Computed values

- C4H5BrClN3 in P-1, biaxially strained by +3% in the (001) plane: HSE06+D3 calculated direct gap E_g,dir 3.670 eV, directional harmonic mean hole mass ⟨1/m_h*⟩⁻¹ 2.459 m_e, strain energy 0.343 meV atom⁻¹, average in-plane normal stress (+ tensile, − compressive) 0.355 GPa
- La5ZnPb3 in P6_3/mcm, biaxially strained by +1.6% in the (0001) plane: r²SCAN density of electronic states g(E) within roughly 0.4 eV on either side of the Fermi level 1.019 states/eV per atom, strain energy 5.534 meV atom⁻¹, average in-plane normal stress (+ tensile, − compressive) 1.659 GPa
- Mn6SiGeC2 in I-42m, biaxially strained by +3% in the (001) plane: r²SCAN density of electronic states g(E) within roughly 0.2 eV on either side of the Fermi level 0.460 states/eV per atom, DOS spin polarization near E_F -6.08 %, maximum local spin moment 3.199 μ_B, strain energy 24.25 meV atom⁻¹, average in-plane normal stress (+ tensile, − compressive) 10.18 GPa
- Cu2AlBS4 in C2: vdW-DF-cx photon energy at which the absorption coefficient reaches 10 μm⁻¹ 2.908 eV, spectral reflectance at 589 nm 26.38 %, index of refraction at 589 nm 3.111, extinction coefficient κ (λ = 589 nm) 0.013, index of refraction at 193 nm 2.964, extinction coefficient κ (λ = 193 nm) 1.547
- In3Ga3N5As in P3m1: SevenNet-0 (machine-learned potential) wavenumber of the lowest-lying optical phonon at the Brillouin zone centre (negative if imaginary) 34.16 cm^-1
- C6H7NSe3 in P2_1/m: r²SCAN+D3(BJ) calculated direct gap E_g,dir 0.930 eV
- SrCaMgH6 in P3m1: r²SCAN enthalpy of formation -0.51 eV per atom
- Re2SSeTe2 in P3m1: TASK density of electronic states g(E) within roughly 0.4 eV on either side of the Fermi level 0.810 states/eV per atom